{"formula": "chalcopyrite AgAlTe2", "case": "tellurium vacancy defect (VTe)", "xc": "the study of a defect in DD-RSH-CAM (with r2SCAN+rVV10's lattice and size correction)", "donor ionisation energy E_C − E_D calculated with DD-RSH-CAM [eV]": 1.94, "defect acceptor level above the VBM (DD-RSH-CAM) [eV]": 1.39, "distance of the deepest anion-vacancy transition level from the closest band edge in DD-RSH-CAM [eV]": 1.18}
{"formula": "KBaHgSeSF", "sg": "Pmmn, no. 59", "case": "fluorine vacancy defect (VF)", "xc": "a hydrogen-like model (on r2SCAN+rVV10's band mass)", "remark": "a hydrogen-like estimate", "donor ionisation energy E_C − E_D calculated with DD-RSH-CAM [eV]": 0.02, "distance of the deepest anion-vacancy transition level from the closest band edge in DD-RSH-CAM [eV]": 0.02}
{"formula": "CaTa2O6", "sg": "Pnma", "case": "interstitial H", "xc": "the study of a defect in DD-RSH-CAM (with r2SCAN's lattice and size correction)", "donor ionisation energy E_C − E_D calculated with DD-RSH-CAM [eV]": 0.96, "defect acceptor level above the VBM (DD-RSH-CAM) [eV]": 5.41, "DD-RSH-CAM depth of the defect's deepest level from the nearer band edge [eV]": 0.96, "formation energy of interstitial H⁺ with the Fermi level at the valence band maximum (DD-RSH-CAM, H2 gas reference) [eV]": -3.89}
{"formula": "Ba2GaNbO6", "sg": "Fm-3m, no. 225", "case": "potassium at the barium position (KBa)", "xc": "the study of a defect in DD-RSH-CAM (with r2SCAN's lattice and size correction)", "donor ionisation energy E_C − E_D calculated with DD-RSH-CAM [eV]": 4.93, "defect acceptor level above the VBM (DD-RSH-CAM) [eV]": 1.29, "DD-RSH-CAM depth of the defect's deepest level from the nearer band edge [eV]": 1.29}